Computed values

hybrid DFT (HSE06) run on rubidium gold arsenide (Rb2Au3As2) (space group P-3m1, trigonal) finished: theoretical least direct gap = 1.80 eV
hybrid DFT (HSE06) run on barium silver oxide (BaAg2O4) (space group Cmmm, orthorhombic) finished: theoretical band gap = 2.32 eV